[the Boltzmann equation for a metal (on r²SCAN's electron-phonon coupling, with PBEsol's spin-orbit correction)] YThAs2 (No. 141): mean free path of electrons at 300 K in r2SCAN, with any correction for spin-orbit coupling = 10.7 nm, phonon-limited resistivity at 300 K in r2SCAN, with any correction for spin-orbit coupling = 16.66 μΩ cm, resistivity at 300 K of a square wire 8 nm wide in r2SCAN, with any correction for spin-orbit coupling = 30.1 μΩ cm, Drude lifetime of the electrons at 300 K = 14.1 fs, ratio of the highest to the lowest resistivity by direction in r2SCAN, with any correction for spin-orbit coupling = 1.01, phonon-limited resistivity at 300 K along the best direction in r2SCAN, with any correction for spin-orbit coupling = 16.56 μΩ cm
[r²SCAN+rVV10] Cu3AsS3 (No. 161), (0001) surface: surface energy = 0.60 J/m2
[DD-RSH-CAM with spin-orbit coupling] K6MgBr8 (Fm-3m): computed band gap = 7.54 eV
[HSE06] TiO2 (Fd-3m): complexity factor of the electrons in HSE06 = 1.9, electron mass in HSE06, in the lightest direction = 1.04 mₑ, electron mass in HSE06, in the heaviest direction = 1.04 mₑ, least vertical distance from the electrons' band to the next, near its edge, in HSE06 = 0.00 eV, assured complexity factor of the electrons in HSE06 = 1.9, assured density-of-states mass of the electrons in HSE06 = 1.62 mₑ
[Boltzmann transport at a constant relaxation time (r²SCAN's bands fitted to HSE06's, with spin-orbit coupling)] Cu2AuVSe4 (No. 144), temperature: 600, bands: hse06, doping: 19: Seebeck coefficient with 10¹⁹ holes per cm³ at 600 K from the bands alone = 466 μV/K, conductivity mass with 10¹⁹ holes per cm³ at 600 K = 0.78 mₑ, complexity factor with 10¹⁹ holes per cm³ at 600 K = 3.8, peak power factor with holes at 600 K for 10 fs = 35.7 μW/(cm K²), peak power factor with holes at 600 K for 10 fs along the best axis = 36.7 μW/(cm K²), ratio of the best axis's peak power factor with holes at 600 K to the worst axis's at that doping = 1.1
[r2SCAN] GaSi3C3N (Pm): density = 4.03 g/cm³, energy above competing phases = 48 meV/atom, cohesive energy = 5.96 eV/atom
[r2SCAN] Hf3Rh2Pd5Ag10 (No. 123): density = 11.88 g/cm³, energy above competing phases = 47 meV/atom, cohesive energy = 4.37 eV/atom, states at Fermi level = 0.34 per eV per atom
[r2SCAN] Ta2WCN2 (No. 38): net moment = 0.00 μB/atom
[r²SCAN+rVV10] AgAlTeS (No. 9): volume = 25.2 Å³/atom
[r2SCAN] CsGaHf2O6 (No. 71), (010) surface: surface energy = 0.31 J/m2
[r2SCAN] δ-titanium hydride (remark: the magnetic order is undecided): net moment = 0.07 μB/atom
[r2SCAN] spinel LiTi2O4, (111) surface: surface energy = 1.20 J/m2
[r²SCAN+rVV10] Bi2Al4O9 (No. 55): net moment = 0.00 μB/atom
[the Boltzmann equation for a metal (on r²SCAN's electron-phonon coupling, with PBEsol's spin-orbit correction)] Lu3SiSe2 (Immm), spin-orbit: if heavy: phonon-limited resistivity at 300 K = 18.28 μΩ cm, phonon-limited resistivity at 300 K along the best direction in r2SCAN, with any correction for spin-orbit coupling = 16.06 μΩ cm, ratio of the highest to the lowest resistivity by direction in r2SCAN, with any correction for spin-orbit coupling = 1.24, mean free path of electrons at 300 K in r2SCAN, with any correction for spin-orbit coupling = 11.9 nm, Drude lifetime of the electrons at 300 K in r2SCAN, with any correction for spin-orbit coupling = 14.7 fs, resistivity at 300 K of a square wire 8 nm wide in r2SCAN, with any correction for spin-orbit coupling = 28.5 μΩ cm
[r²SCAN+rVV10] ordered CdTe0.75S0.25 (No. 25): volume = 31.9 Å³/atom
[r2SCAN] Mn2Fe2AsSe2 (No. 11): energy of formation = -0.51 eV/atom